First-principles data

HSE06@PBE gives rock-salt ClLi (110) (12.6 Å film) an E_vac − E_CBM of 1.28 eV.